Within DFT-HSE06, chenite (Pb4Cu(SO4)2(OH)6) is found to have a computed lowest direct bandgap of 4.43 eV and a computed energy gap including spin-orbit interaction of 4.33 eV.

orthorhombic ZrTa2N4 (Cmcm) was studied in DFT-r2SCAN, where its N_4d(E_F) of Zr in states/(eV·Zr atom) equals 0.46, its N_5d(E_F) of Ta in states/(eV·Ta atom) equals 0.89 and its N_2p(E_F) of N in states/(eV·N atom) equals 0.16.

Within DFT-r2SCAN, monoclinic Ni2Pt4Cu5 (P2/m) is found to have an electronic density of states at the Fermi level N(E_F) of 0.63 per eV per atom.

Within r²SCAN+rVV10, K2CeNp2S6 (C2/m) is found to have a hole effective mass along [010] of 4.9 m_0 and an effective mass of holes in the a direction of 5.4 m_0.

Within r²SCAN+U, rhombohedral Ba4NiO6 (R-3c) is found to have a principal EFG component V_zz at the Ni site of -0.40 ×10²¹ V/m², a η_Q(Ni) of 0.00, a magnitude of C_Q(Ni) of 1.56 MHz, a maximum nickel nuclear quadrupole resonance (NQR) frequency of 0.778 MHz, a principal EFG component V_zz at the O site of 13.1 ×10²¹ V/m² and a η_Q(O) of 0.14.

hexagonal LaIr3Ga2 (P6/mmm) was studied in DFT-r2SCAN, where its K_0 equals 183 GPa.

Within DFT-r2SCAN, monoclinic La2Ag3Al (Cm) is found to have a number of 3p electrons per aluminum atom in filled states of 2.4 and a mean energy of the filled aluminum 3p states measured from the Fermi level of -1.91 eV.

Within r²SCAN shifted to the HSE06 gap, CsLaCuO3 (C2/m) is found to have a computed onset energy in excess of the band gap E_g of 0.30 eV, an energy at which direct absorption first reaches 10 per micrometre of 3.33 eV, an α_direct at λ = 589 nm of 0.00 per μm and an ideal solar cell efficiency for a 0.5 μm thick absorber with direct absorption only of 1.9 %.

Within DFT-r2SCAN, orthorhombic ScMgInSn (Pmmm) is found to have a ρλ figure of merit along the worst transport axis of 13.1 ×10⁻¹⁶ Ω m².

Within DFT-r2SCAN, tetragonal Hf4CuIn (P4/mmm) is found to have a mean atomic volume of 20 Å³/atom.

tetragonal Pd7ZnAs2 (I4/mmm) was studied in DFT-r2SCAN, where its plasma frequency equals 4.66 eV, its rms band velocity at the Fermi level equals 6.16 ×10⁵ m/s, its resistivity–mean free path product (ρλ) equals 15.4 ×10⁻¹⁶ Ω m², its smallest principal plasma frequency equals 4.31 eV, its maximum plasma frequency equals 5.30 eV and its resistivity × MFP along the best axis equals 12.0 ×10⁻¹⁶ Ω m².

rhombohedral Sc4NiPt2 (R-3m) was studied in DFT-r2SCAN, where its principal EFG component V_zz at the Ni site equals 0.41 ×10²¹ V/m², its η_Q(Ni) equals 0.00, its magnitude of C_Q(Ni) equals 1.59 MHz and its maximum nickel nuclear quadrupole resonance (NQR) frequency equals 0.797 MHz.

tetragonal NaCu2AsS4 (I-42m) was studied in DFT-r2SCAN, where its ΔE_f equals -0.5 eV/atom.

Within DFT-r2SCAN, orthorhombic Ti3Pd3Pt2 (Pmmm) is found to have a mean atomic volume of 15 Å³/atom.

Within DFT-r2SCAN, tetragonal Cs3BeF5 (I4/mcm) is found to have a shear modulus of 12.1 GPa, a Young modulus of 31.7 GPa, a Poisson coefficient of 0.31, a ρ of 4.53 g/cm^3, a B of 27.4 GPa and an elastic anisotropy index Aᵁ of 0.28.

orthorhombic BaCaPtGa (Amm2) was studied in DFT-r2SCAN, where its average Ba Bader charge equals 1.16 e, its average Ca Bader charge equals 1.31 e, its average Pt Bader charge equals -1.79 e and its average Ga Bader charge equals -0.69 e.